{"compound": "Ru(0001)-p(2×2)-O (θ = 1/4, hcp sites)", "system": "N atom (bonded to 2 C and Ta; one of 5 alike) of intact adsorbed Ta(NMe2)5, coverage 0.99 per nm²", "method": "r2SCAN on r2SCAN+rVV10 geometries", "remark": "the hole is probably overscreened in this small cell", "net Bader charge of the core-ionized nitrogen atom, core-hole charge included [e]": -1.21, "Bader electrons gained by the adsorbate upon core-hole creation (overestimates the charge transfer)": 0.46}